First-principles data

crystal & symmetry & system & functional & remark & result \\
\hline
low-density amorphous InGaZnO$_{4}$ (5.24 g/cm³) & - & Ga atom (neighbours O at 1.83, 1.84 and 1.89 Å; H at 1.59 Å; nearest metal Zn at 3.09 Å; 1.59 Å from the defect) at an O vacancy holding one H (charge -1; as H on metal; the missing O was bonded to 2 In, 1 Ga and 1 Zn; nearest metals Zn at 1.8 Å, Ga at 1.9 Å, In at 2.0 Å, In at 2.6 Å and In at 3.8 Å) & HSE06 ΔSCF on r2SCAN geometries & not checked against measurements; a learned potential made the glass; it may ionize in a larger cell; metals trap two of the electrons, and in HSE06 such forms are almost never as stable as charge +1; without the cell's charged background, about 0.2 eV higher per unit of positive charge & Ga 2p binding energy relative to the average for gallium in the defect-free film -0.26 eV \\
β-Ga2O3 & C2/m & Si on Ga's site, charge +1, on the Ga site with 4 O at 1.84 to 1.87 Å, atom: Ga with 4 O at 1.83 to 1.89 Å, 3.0 Å from the defect & r2SCAN ΔSCF & such values missed their lab check, which had only other elements & Ga 2p core-level shift relative to the same site in the perfect crystal 0.57 eV; Ga 2p core-level binding energy shift relative to the average over Ga sites in the perfect crystal 0.61 eV; Ga 2p initial-state CLS vs. the equivalent site in defect-free bulk 0.54 eV; final-state contribution to the Ga 2p core-level shift relative to the same site in the perfect crystal 0.03 eV \\